Computed values

## RhSi in Pnma, Os on Si's site
PBEsol on r2SCAN geometries results
remark: not checked against measurements
heat of solution of osmium (references: bulk Os and bulk Si): 4.67 eV

## TiSi in Pnma, #62, Cr interstitial
optB86b-vdW on r2SCAN geometries results
remark: not checked against measurements
heat of solution of Cr from bulk chromium: 3.85 eV